According to r²SCAN, tungsten nickel nitride (W₃Ni₂N) in P4₁32, cubic has a states at Fermi level with spin-orbit coupling of 0.39 per eV per atom and a cohesive energy with spin-orbit coupling of 6.29 eV/atom.

According to r²SCAN+rVV10, rock-salt GdBi has a states at Fermi level with spin-orbit coupling of 0.17 per eV per atom.

At the r²SCAN level, intermetallic TaNiPt₂ in I4/mmm, tetragonal shows a states at Fermi level with spin-orbit coupling of 0.40 per eV per atom and a cohesive energy with spin-orbit coupling of 6.28 eV/atom.

According to r²SCAN, intermetallic Mg₃Zn₂Sn in P4/mmm, tetragonal has a states at Fermi level with spin-orbit coupling of 0.36 per eV per atom.

According to r²SCAN, intermetallic YRhIr in Imma, orthorhombic has a states at Fermi level with spin-orbit coupling of 0.57 per eV per atom and a cohesive energy with spin-orbit coupling of 6.08 eV/atom.

At the r²SCAN level, intermetallic PdPt₈In₂ in Immm, orthorhombic shows a states at Fermi level with spin-orbit coupling of 0.84 per eV per atom.

According to r²SCAN, intermetallic Ta₂Fe₃Co in P6₃/mmc, hexagonal has a states at Fermi level with spin-orbit coupling of 0.96 per eV per atom and a cohesive energy with spin-orbit coupling of 5.68 eV/atom.

At the r²SCAN+rVV10 level, yttrium zinc telluride (Y₃ZnTe₂) in Immm, orthorhombic shows a states at Fermi level with spin-orbit coupling of 0.49 per eV per atom.

At the r²SCAN level, Pt2RhSb in P4/mmm shows a states at Fermi level with spin-orbit coupling of 0.55 per eV per atom.

According to r²SCAN, cesium mercury fluoride (CsHg₃F₉) in P6/mmm, hexagonal has a states at Fermi level with spin-orbit coupling of 0.31 per eV per atom.

At the r²SCAN level, YRhSb2 in P4/nmm shows a states at Fermi level with spin-orbit coupling of 0.57 per eV per atom.

According to r²SCAN, BaMg3Pb2 in C2/m has a states at Fermi level with spin-orbit coupling of 0.36 per eV per atom.

According to r²SCAN, ordered W₀.₅Mo₀.₅ in Cmme, orthorhombic has a states at Fermi level with spin-orbit coupling of 0.44 per eV per atom.

According to r²SCAN, intermetallic MnNiAu in Cmcm, orthorhombic has a states at Fermi level with spin-orbit coupling of 0.38 per eV per atom.

At the r²SCAN level, intermetallic YPdPtIn in P-3m1, trigonal shows a states at Fermi level with spin-orbit coupling of 0.56 per eV per atom.

According to r²SCAN, strontium platinum tin germanide (Sr₂Pt₃SnGe₄) in P-4m2, tetragonal has a states at Fermi level with spin-orbit coupling of 0.37 per eV per atom.

At the r²SCAN level, thallium calcium iridium oxide (Tl₂CaIrO₆) in P2₁/c, monoclinic shows a states at Fermi level with spin-orbit coupling of 0.20 per eV per atom.

At the r²SCAN level, 6H-perovskite LiBa₃Os₂O₉ shows a states at Fermi level with spin-orbit coupling of 0.32 per eV per atom.

At the r²SCAN+rVV10 level, La₄SiBi₂ in I-42d, tetragonal shows a states at Fermi level with spin-orbit coupling of 0.67 per eV per atom.

At the r²SCAN level, intermetallic Hf₃Mn₂Ru in Cmmm, orthorhombic shows a states at Fermi level with spin-orbit coupling of 0.52 per eV per atom and a cohesive energy with spin-orbit coupling of 5.41 eV/atom.

At the r²SCAN level, intermetallic In₆GaSn₅ in Immm, orthorhombic shows a states at Fermi level with spin-orbit coupling of 0.40 per eV per atom.

At the r²SCAN level, intermetallic TiNi₄Ir in F-43m, cubic shows a states at Fermi level with spin-orbit coupling of 0.60 per eV per atom and a cohesive energy with spin-orbit coupling of 5.20 eV/atom.

According to r²SCAN, intermetallic La₃Ir₇Pd₂ in R-3m, rhombohedral has a states at Fermi level with spin-orbit coupling of 0.82 per eV per atom.

At the r²SCAN level, intermetallic RhCuSn₄ in I4₁/amd, tetragonal shows a states at Fermi level with spin-orbit coupling of 0.34 per eV per atom.